Task: estimate the r2SCAN meta-GGA result for Mg2PdAu3Zn10 (Cm).
Answer: unit-cell parameter a 10.32 Å, lattice constant b 8.550 Å, c-axis lattice parameter 5.981 Å, ρ_calc 9.194 g/cm3, ⟨dNN⟩ 2.630 Å and angle β between the conventional lattice vectors a and c 106.7 deg

Q: What does DFT (PBEsol) give for Ba4MnCuSi6 (No. 42) (remark: not the ground state)?
A: The unit-cell parameter a is 8.330 Å, the lattice constant b is 9.849 Å, the c-axis lattice parameter is 14.44 Å, the ρ_calc is 4.688 g/cm3 and the ⟨dNN⟩ is 2.734 Å.